quartz (SiO2) (space group P3221, No. 154), interstitial Cu atom adjacent to a substitutional Al impurity at the Si site, charge -1, spin 1/2, about C2 symmetry, nucleus: Cu with 2 O at 2.07 Å and 1 Si at 2.30 Å, part of the defect and with the most spin by PBEsol on HSE06 geometries (remark: transition-metal guests' couplings missed their lab check; this charge is never the stable one; much of the isotropic part may be the PAW potential's error; the orbital term is left out, and may be large) => ⁶³Cu isotropic hyperfine constant 3308 MHz